DFT results

| formula | space group | functional | remark | energy relative to the composition-weighted average of Na₆CdCl₈ and Li₆CdCl₈ in their Fm3̄m forms [meV per atom] |
|---|---|---|---|---|
| Na₂Li₄CdCl₈ | I4/mmm, #139 | DFT-LDA | doubtful: it includes the strain energy of another functional's geometry | 24.82 |